Calculated properties

With r2SCAN+rVV10, we obtain for Nb3B4 (001)/LaMg2 (111) a work of separation of 2.75 J/m², a shortest distance across of 2.81 Å and a contact potential of 1.14 eV.